DFT results

DFT-HSE06 gives an O vacancy near the interface of orthorhombic HfO2(100) on amorphous SiO2 (3.0 Å into the amorphous SiO2 from interface 1, at a site bonded to 2 Si) (remark: one site in one model; a metastable level; this method missed its lab check) a trap energy E_T − E_V for the +1/0 transition, with respect to the a-SiO2 valence band of 2.35 eV and a depth of the (+1/0) defect level below the conduction band edge of amorphous SiO2 of 5.12 eV.